Simulation summary

Within SevenNet-l3i5 (machine-learned potential), Mg2Cu2S3Se [P3m1] is found to have a compression modulus of 61 GPa.
Within DFT-r2SCAN, Li2CoGeO4 [P2/m, #10] is found to have a magnetic moment of 0.38 μB per atom.
Within DFT-PBE, LuYCo8B8 [P-4m2] is found to have an enthalpy of formation of -0.52 eV atom⁻¹.
Pb2Sn4S3Se3 [P2/m] (-0.8% biaxial strain in the (001) plane) was studied in DFT-PBEsol, where its strain energy equals 0.877 meV/atom and its ⟨σ∥⟩ (tension positive) equals -0.655 GPa.